| Crystal | Space group | Functional | Remark | Mean distance from the Mo site to its 6 nearest neighbours [Å] |
|---|---|---|---|---|
| NbWMoO9 | P3m1 | r2SCAN | doubtful | 1.926 |
| MoAuSe4 | P2/m | r2SCAN | - | 2.546 |
| TiMoS3Se | Cm | r2SCAN+rVV10 | - | 2.444 |
| HfMoS4 | C2/c | r2SCAN+rVV10 | - | 2.463 |
| ordered MoS0.5Se1.5 | C2/m | r2SCAN+rVV10 | - | 2.514 |
| ordered MoSe1.75S0.25 | Cm | r2SCAN+rVV10 | - | 2.547 |
| MoSnPt2Se8 | P2/m | r2SCAN+rVV10 | - | 2.560 |